Calculated properties

formula  case  functional  remark  transition-state energy (relative to the separated reactants) [eV]  activation barrier (from the adsorbed state) [eV]
amorphous SiO2 surface bearing 4.1 OH groups per nm²  reaction [C5H9O2]* + Ru(tmm)(CO)3 → [C5H9O2]Ru(tmm)(CO)2* + CO (Ru(tmm)(CO)3 = tricarbonyl(trimethylenemethane)ruthenium) at a full inhibitor layer of pivalic acid (bound by tBuCOOH + OH* → C5H9O2* + H2O; 2.8 per nm²), less one molecule per cell,, A = 1.45 nm² per cell  r2SCAN+rVV10  not checked against measurements; an unconfirmed saddle; one patch of a glass that a learned potential made; the slab has a lower form  1.12  1.84